Crystal  System  Functional  Remark  Principal ⁷⁵As hyperfine value (smallest in size) [MHz]  Principal ⁷⁵As hyperfine value (middle in size) [MHz]  Principal ⁷⁵As hyperfine value (largest in size) [MHz]
zinc-blende AsGa  complex of antisite Ga on the As sublattice and a Zn substitutional on Ga, charge 0, spin 1/2, about Cs symmetry, nucleus: As with 4 Ga at 2.45 to 2.46 Å, 4.02 Å from the atom with the most spin, mean of 2 alike  HSE06  probably depends on the cell's size; the isotropic part lacks core polarization; in a test radical the isotropic part was over 25% off the all-electron value  5.12  7.40  78.6